DFT results

Cd2PbS3 in I4/mmm; r2SCAN-L (remark: doubtful: it includes the strain energy of another functional's geometry); formation energy per atom: -0.67 eV/atom
Sn4N5 in C2/m; HSE06 (remark: doubtful: it includes the strain energy of another functional's geometry); formation energy per atom: 0.55 eV/atom
ScSnN2 in P4/mmm; HSE06 (remark: doubtful: it includes the strain energy of another functional's geometry); formation energy per atom: -0.60 eV/atom
Os4Pt5 in I4/mmm; PBEsol; formation energy per atom: 0.07 eV/atom
Pt2Ge3Se5 in R-3m; PET-MAD-S 1.6 (machine-learned potential); formation energy per atom: -0.08 eV/atom
FeNiAg2 in P4mm; PET-OMat-S (machine-learned potential); formation energy per atom: 0.16 eV/atom
TiTa15 in Pm-3m; PET-OMat-S (machine-learned potential); formation energy per atom: 0.01 eV/atom
Pt3Ag5 in Cmmm; LDA (remark: doubtful: it includes the strain energy of another functional's geometry); formation energy per atom: 0.07 eV/atom
LaAu4Pb3 in P4/mmm; LDA (remark: doubtful: it includes the strain energy of another functional's geometry); formation energy per atom: -0.21 eV/atom
Zn8SeTe7 in Pmm2; BEEF-vdW (remark: doubtful: it includes the strain energy of another functional's geometry); formation energy per atom: -0.49 eV/atom
Zr3W2 in I4/mmm; HSE06; formation energy per atom: 0.28 eV/atom
LiF5 in I41/amd; optB88-vdW; formation energy per atom: -1.08 eV/atom
Al6C3N2 in R-3m; TPSS (remark: doubtful: it includes the strain energy of another functional's geometry); formation energy per atom: -0.60 eV/atom
NaAu3VTe4 in P-43m; PBEsol; formation energy per atom: -0.17 eV/atom
NbRuAl in Amm2; SCAN; formation energy per atom: -0.45 eV/atom
Mn6In2N in P4/mmm; PET-OMat-S (machine-learned potential); formation energy per atom: 0.00 eV/atom